Calculated properties

Crystal; Symmetry; Theory; Reflectance at 450 nm [%]; Reflectance at 550 nm [%]; Reflectance at 633 nm [%]; Reflectance at 650 nm [%]
SrBiO3; R-3; r²SCAN; 16; 16; 12; 12
YGeS; P4/nmm; r²SCAN; 31; 50; 58; 58
Y3Ni2RhIn3; P-62m; r²SCAN; 52; 49; 47; 48
LaPd₂Zn; Pnma; r²SCAN; 49; 49; 51; 52
RbCuZrTe2S; Cmcm; r2SCAN+rVV10; 31; 39; 36; 36
Th₂CP; R-3m; r²SCAN; 33; 31; 34; 35
Eu5Cd2Sb5F; Cmcm; r2SCAN+rVV10; 41; 36; 33; 32
Y3IrS2; I4/mmm; r²SCAN; 38; 28; 27; 25
CaLaPd₅As₂; P4/mmm; r²SCAN; 48; 53; 54; 55
Ca₂Pt₂Zn; C2/c; r²SCAN; 44; 47; 49; 49
MgPd2Bi; Fm-3m; r²SCAN; 55; 54; 54; 54
LaRh₄Ge₆; I-42m; r²SCAN; 50; 52; 50; 50
Ca₂Au₇In; P-4m2; r²SCAN; 46; 58; 66; 67
MgNi₁₀P₃; Fm-3m; r²SCAN; 47; 50; 60; 60
Eu₅V₃O₇S₆; Pmmn; r²SCAN; 30; 26; 25; 26
Y₂Si; P-62m; r²SCAN; 44; 48; 48; 48
Y₃Os₈B₆; Fmmm; r²SCAN; 42; 52; 60; 60
Ti₅Si₂Te₂; Cmce; r²SCAN; 41; 45; 50; 50
Fe₂Co₄AlSi; R-3m; r²SCAN; 58; 64; 55; 53
Rh₂NbSi; P4/mmm; r²SCAN; 49; 50; 55; 56
Ca6Ag5Ga; Cmmm; r²SCAN; 43; 60; 70; 71
LaNi₂Cu; R-3m; r²SCAN; 50; 56; 58; 59
ScIrCuSi2; I-4m2; r²SCAN; 43; 52; 54; 54
LaAuGa; Imm2; r²SCAN; 52; 52; 54; 53